DFT results

Within DFT-PBE, Pb2SnTiO6 (Amm2) is found to have a mean electron effective mass of 0.48 m_e.